First-principles data

1. tetragonal PbLi<sub>2</sub>RbF<sub>5</sub> (space group P4/mmm): r2SCAN+SOC valence spin splitting 0.00 meV, valence spin splitting coefficient α 0.00 eV Å, conduction spin splitting 0.00 meV, conduction spin splitting coefficient α 0.00 eV Å
2. monoclinic La<sub>6</sub>Sb<sub>3</sub>As<sub>2</sub>P (space group C2/m): r2SCAN+rVV10 interband ε2 (3 eV) 10, interband ε2 (5 eV) 8.0
3. tetragonal AlCuGeS<sub>4</sub> (space group I-4): r2SCAN electrons per atom (filled shells, Cu 3d) 9.7, band centre from the valence band top (filled shells, Cu 3d) -1.16 eV, electrons per atom (filled shells, Al 3p) 1.6, electrons per atom (filled shells, Ge 4s) 1.2, band centre from the valence band top (filled shells, Ge 4s) -10.26 eV, electrons per atom (filled shells, Ge 4p) 2.1
4. tetragonal Al<sub>2</sub>Pt<sub>2</sub>Y (space group I4/mmm): r2SCAN states at the Fermi level 0.50 per eV per atom